Calculated properties

When the (010) facet of GaAl2As3 in #44 (d_slab = 6.1 Å) is calculated with HSE06@PBE, the electron affinity (EA) is 4.6 eV.

We ran DFT (LDA) on the (010) surface of CaC2-II in C2/c (4.1 Å film) and found that its electron affinity (EA) is 2.7 eV.

When the (11-20) facet of O3-KCrS2 (d_slab = 5.4 Å) is calculated with DFT (r2SCAN), the electron affinity (EA) is 3.2 eV.

When the (100) facet of ordered In0.8Al0.2P0.4As0.6 in #119 (d_slab = 8.4 Å) is calculated with PBE+D3, the electron affinity (EA) is 3.9 eV.

When the (100) facet of ordered ZnS0.8Te0.2 in #119 (d_slab = 4.0 Å) is calculated with DFT-PBE, the electron affinity (EA) is 3.3 eV.

We ran PBE+D3(BJ) on a nanosheet of 4H-PbI2 (3 monolayers) and found that its electron affinity (EA) is 3.8 eV.

We ran MS2 on the (010) facet of ordered GeS0.5Te0.5 in #8 (d_slab = 6.0 Å) and found that its electron affinity (EA) is 4.3 eV.

We ran WC on the (010) facet of SnGe5 in #44 (H-passivated thin film, t = 12.4 Å) and found that its electron affinity (EA) is 3.8 eV.

When a (110) thin film of Si2N2O (thickness ~9 Å, Sb replacing the outermost N atoms) is calculated with DFT-PBEsol, the electron affinity (EA) is 4.3 eV.

When a nanosheet of SnO in #31 (1 monolayer) is calculated with rev-vdW-DF2, the electron affinity (EA) is 3.0 eV. Experimentally, SnO (P4/nmm) has an electron affinity of 3.8 eV (printed film about 4 nm thick, UPS).

When the (0001) facet of trigonal Te in #152 (d_slab = 11.9 Å) is calculated with DFT-PBEsol, the electron affinity (EA) is 5.0 eV. When Te (P3121) is measured, the electron affinity is 4.6 eV.

We ran PBE+D3 on the (10-10) facet of ZnO (d_slab = 14.2 Å) and found that its electron affinity (EA) is 5.0 eV. As measured, it has an electron affinity of 4.6 eV (single crystal, (10-10) face, sputtered and annealed, extrapolated to time zero after annealing, ARUPS).

When a nanosheet of ordered Sn0.5Ge0.5Se in #26 (2 monolayers) is calculated with r2SCAN+rVV10 (remark: doubtful), the electron affinity (EA) is 4.0 eV.

We ran DFT-PBEsol on the (001) surface of Mg4ZnO5 in Immm (14.9 Å film) and found that its electron affinity (EA) is 2.8 eV.

We ran DFT-PBEsol on the (010) facet of ordered GeS0.2Se0.4Te0.4 in #8 (d_slab = 8.0 Å) and found that its electron affinity (EA) is 4.1 eV.

We ran PBE+D3(BJ) on a nanosheet of ordered WS1.5Se0.5 in #8 (2 monolayers) (remark: doubtful) and found that its electron affinity (EA) is 4.3 eV.

When the (100) facet of CoNbO4 in #12 (d_slab = 17.3 Å) is calculated with DFT-PBEsol (remark: doubtful: the cells may differ in a second way, such as a distortion that only some of them made, so their differences needn't come from the stated change), the electron affinity (EA) is 7.8 eV.

When the (001) surface of RbSO2F in P21/m (13.6 Å film) is calculated with DFT-PBEsol, the electron affinity (EA) is 2.3 eV.

We ran DFT (r2SCAN) on the (11-20) facet of ScCu2GaO4 in #164 (d_slab = 7.7 Å) and found that its electron affinity (EA) is 3.1 eV.

When the (11-20) facet of ordered Al0.5Ga0.5As in #156 (d_slab = 16.0 Å) is calculated with DFT (LDA), the electron affinity (EA) is 4.3 eV.

When a (001) thin film of TiO2 (thickness ~9 Å, S replacing the outermost O atoms) is calculated with DFT (LDA), the electron affinity (EA) is 5.3 eV.

We ran RPBE on the (11-20) facet of In5NP2As2 in #160 (d_slab = 6.2 Å) and found that its electron affinity (EA) is 4.0 eV.

When a nanosheet of ordered Hf0.5Zr0.5S0.5SeTe0.5 is calculated with optB88-vdW, the electron affinity (EA) is 5.1 eV.

When the (110) surface of BN in F-43m (9.0 Å film) is calculated with DFT-PBE, the electron affinity (EA) is 4.3 eV. In the lab, BN (cubic, F-43m) shows an electron affinity of -0.3 eV.

We ran HSE06@PBE on the (11-20) facet of trigonal LiNbO3 (d_slab = 10.4 Å) and found that its electron affinity (EA) is 2.8 eV. In the lab, LiNbO3 (R3c) shows an electron affinity of 1.5 eV.

When the (010) surface of GaAl2Sb3 in Imm2 (13.0 Å film) is calculated with hybrid DFT (HSE06), the electron affinity (EA) is 3.9 eV.

When the (10-10) facet of 2H-ZnS (d_slab = 10.0 Å) is calculated with PBE0@PBE, the electron affinity (EA) is 3.1 eV. As measured, ZnS (cubic, F-43m) has an electron affinity of 3.9 eV (298 K).

We ran DFT (LDA) on a nanosheet of SnBiSbTe4 in #12 (1 monolayer) and found that its electron affinity (EA) is 4.6 eV.

We ran DFT-PBE on the (010) facet of Li3AuS2 in #72 (d_slab = 16.9 Å) and found that its electron affinity (EA) is 2.0 eV.

We ran DFT-PBEsol on the (11-20) surface of Ge2SbAuTe5 in P3m1 (8.6 Å film) and found that its electron affinity (EA) is 4.3 eV.

When cadmium replacing aluminum (next to 1 Al and 3 S) in a sheet of ordered AlSe0.5S0.5 (doped with 4.17% cadmium) is calculated with RPBE (remark: doubtful), the electron affinity (EA) is 5.4 eV.

When selenium replacing sulfur (next to 1 Mo and 2 W) in a sheet of ordered W0.5Mo0.5S2 (substitution level 1/24) is calculated with DFT (r2SCAN) (remark: doubtful), the electron affinity (EA) is 4.2 eV.